Calculated properties

When SnPO₃Cl₃ in C2/m, No. 12 is calculated with r2SCAN meta-GGA, the net magnetic moment is 0.00 μB/atom.